* bare Si(100), with buckled dimers (p(2×2)), intact adsorbed AlMeCl2, coverage 0.85 per nm²: r2SCAN on r2SCAN+rVV10 geometries (remark: at best metastable, as a reacted form is lower) adsorption-induced vacuum level shift ΔE_vac (relative to the surface without adsorbate) -0.45 eV
* H-terminated Si0.5Ge0.5(100)-(2×1) (one H per dimer atom), reacted Sn(NMe2)4 (split into C6H18N3Sn (on Ge) and C2H6N (on Si)), areal coverage of 0.82 per square nanometer: r2SCAN on r2SCAN+rVV10 geometries (remark: one random arrangement of the alloy; other products may be lower) adsorption-induced vacuum level shift ΔE_vac (relative to the surface without adsorbate) -0.30 eV